First-principles data

According to r2SCAN meta-GGA, LaRhPt in Imma has a cell volume per atom of 19.3 Å³ per atom.

At the r2SCAN meta-GGA level, ordered AlAs0.4P0.6 in R3m, No. 160 shows a cell volume per atom of 21.5 Å³ per atom.

According to MACE-MPA-0 (machine-learned potential), Ti2Mn2Ru in R-3m (remark: doubtful: it relaxed to a cell whose proportions differ from the given one's by over 8%) has a cell volume per atom of 13.3 Å³ per atom.

At the HSE12 level, YZn2Ga2 in Fmmm, No. 69 shows a cell volume per atom of 18.3 Å³ per atom.

At the PET-OMat-S (machine-learned potential) level, IrCoCu2Al4 in Cmm2, No. 35 shows a cell volume per atom of 13.1 Å³ per atom.

At the r2SCAN+SOC level, Mg2Pd3Sb in P-3m1, No. 164 shows a cell volume per atom of 16.6 Å³ per atom.

At the MACE-MPA-0 (machine-learned potential) level, CsNaCdO2 in C2/m, No. 12 shows a cell volume per atom of 20.1 Å³ per atom.

At the PBEsol+U level, LaIr3Pt2 in P6/mmm, No. 191 shows a cell volume per atom of 17.7 Å³ per atom.